{"compound": "LaCl₃(s)", "space_group": "P63/m", "system": "etch reaction LaCl3(s) + 2 C2H6(g) → LaCl(C2H5)2(g) + 2 HCl(g)", "method": "rev-vdW-DF2//r2SCAN+rVV10", "remark": "only r2SCAN+rVV10 has a lab check's verdict", "overall reaction energy per removed atom [eV]": 8.35}
{"compound": "thermal ALD of CoSi2 on Co/Si-terminated CoSi2(110) from Co(Me-amd)2, then SiH3Cl", "system": "doses: 10 Pa for 2 s then 100 Pa for 10 s, with 5 s purges, Me-amd: N,N'-dimethylacetamidinate", "method": "a mean-field microkinetic model on r2SCAN+rVV10//rev-vdW-DF2 (worse than guessing on published processes)", "remark": "this model missed its lab check; the model has no sink for the precursor's carbon, so any that stays limits growth; the precursor may be bound too weakly, as this method favours another spin; saturation is unsure, as dense layers rebuild the surface; no growth of CoSi2, with solid SiC favoured; that may be false, as this functional puts deposition too far uphill; not yet steady", "net Co atom uptake per ALD cycle at 400 °C [atoms/nm²]": 0.00, "net Si atom uptake per ALD cycle at 400 °C [atoms/nm²]": 0.0096}
{"compound": "w-aluminium nitride", "system": "Ge–N defect pair (Ge_{Al}–Nᵢ), charge -2, Cs symmetry, local vibrational mode: the 2nd highest of 2", "method": "r2SCAN", "remark": "may lie within the host's longitudinal optical band", "harm. freq. [cm⁻¹]": 951, "harmonic vibrational frequency with the defect's ¹⁴N replaced by ¹⁵N [cm⁻¹]": 939}
{"compound": "In-Zn-O in the amorphous phase (In:Zn at. ratio 5:1)", "system": "In atom (bonded to 4 O; to 5 O without the defect; 2.47 Å from the defect) at an O vacancy (charge +2; the missing O was bonded to 4 In; nearest metals In at 2.0 Å, In at 2.5 Å, In at 2.9 Å, In at 3.0 Å and Zn at 3.2 Å)", "method": "HSE06 on r2SCAN geometries", "remark": "such values missed their lab check, which had only other elements; a learned potential made the glass; includes a lasting rearrangement of the glass", "¹¹⁵In C_Q [MHz]": 200}
{"compound": "cubic diamond (carbon)", "system": "S-vacancy complex (S_{C}–V_{C}), charge -1, spin 1/2, about D3d symmetry, nucleus: S with 6 C at 1.97 Å, part of the defect and with the most spin", "method": "HSE06", "remark": "the isotropic part lacks core polarization", "³³S HFC tensor principal component (smallest in magnitude) [MHz]": 1126, "³³S A-tensor eigenvalue with the middle absolute value [MHz]": 1134, "³³S principal hyperfine coupling constant of largest magnitude [MHz]": 1134}
{"compound": "4H-SiC", "space_group": "P63mc", "system": "C on Si's site next to Sc on Si's site, in its lowest form at each charge", "method": "DD-r2SCAN", "remark": "not checked against measurements", "lowest principal elastic dipole moment at charge 0 (positive sign: defect expands the lattice) [eV]": -2.5, "median of the three elastic dipole tensor eigenvalues for the defect with charge 0 (positive when the crystal tends to expand) [eV]": 2.5, "elastic dipole tensor, max. principal value (q = 0, > 0 for expansion) [eV]": 19.7}
{"compound": "TMS-functionalized α-cristobalite SiO₂(101) with 2.4 O-TMS and 2.4 OH per nm²", "system": "Br atom (bonded to Ti; one of 4 alike) of intact adsorbed TiBr4, 0.61 nm⁻² coverage", "method": "HSE06 ΔSCF on r2SCAN+rVV10 geometries", "remark": "its lab check passed, but had no case like this; one of several forms of this termination", "binding energy E_b of the bromine 3d5/2 level with respect to the vacuum level of the surface without adsorbates (calibrated to one measured line) [eV]": 74.15}
{"compound": "intermetallic Ni₂Al₃", "space_group": "P3̄m1", "system": "Nb diffusion via vacancies, Ni-site substitutional–vacancy pair, vacancy also on the Ni site", "method": "optB86b-vdW on r2SCAN geometries", "remark": "not checked against measurements; an upper bound; activation energies built on it missed their lab check", "in-plane migration barrier, (001) plane [eV]": 2.21, "upper bound on the migration barrier for three-dimensional diffusion [eV]": 2.64, "energy of the highest solute–vacancy exchange transition state above the lowest-energy solute–vacancy pair [eV]": 1.99}
{"compound": "Au on the Si site near the interface of SiO₂ on Si(001)", "system": "3.6 Å deep in Si, measured from interface 1", "method": "TASK", "remark": "one site in one model; one charge is only metastable", "+1/0 CTL with respect to the VBM of Si [eV]": -0.14, "-1/-2 CTL with respect to the VBM of Si [eV]": 1.29}
{"compound": "RhSi", "space_group": "Pnma", "system": "P migration by the interstitial mechanism, at rest P takes a site of Si and pushes that atom out, in the fastest direction, along [010], under 1 bar of P2, as if the solution stayed dilute and no compound formed", "method": "RPBE + harmonic transition-state theory on rescaled r2SCAN geometries and vibrations", "remark": "not checked against measurements; the lowest interstitial has a host atom off its site, which may take a high barrier to reach; in the undisturbed crystal it would dissolve less, bind to vacancies more strongly and perhaps move faster; one saddle of the network is mostly a move of host atoms, with an assumed prefactor; one hop wasn't confirmed by a DFT saddle, so a barrier may be higher; reaching this path from the most stable site may cost more", "common logarithm of the permeability coefficient in atoms per metre per second at 100 °C": -19.9, "common logarithm of the permeability coefficient in atoms per metre per second at 400 °C": -3.5, "common logarithm of the permeability coefficient in atoms per metre per second at 800 °C": 4.1}
{"compound": "bixbyite diindium trioxide", "system": "Tc replacing In (Tc_{In}), charge +1, spin 3/2, on the In site with 6 O at a mean 2.18 Å, about S6 symmetry, nucleus: In with 6 O at 2.12 to 2.27 Å, 3.35 Å from the atom with the most spin, mean of 6 alike", "method": "HSE06", "C_Q(¹¹⁵In) [MHz]": 145, "quadrupole asymmetry parameter": 0.80, "integrated spin magnetization in the atom's Voronoi volume [electrons]": 0.009, "PAW-sphere s spin population of the atom [electrons]": 0.007, "site-projected net spin of p character (PAW sphere) [electrons]": 0.004, "integrated d spin density inside the atomic PAW sphere [electrons]": 0.001}
{"compound": "amorphous In-Ga-Zn oxide (In:Ga:Zn = 2:3:1)", "system": "Zn atom (bonded to 5 O at 1.97 to 2.19 Å), defect-free, quenched sample 6", "method": "HSE06 on r2SCAN geometries", "remark": "such values missed their lab check; a learned potential made the glass", "⁶⁷Zn C_Q [MHz]": 14.7}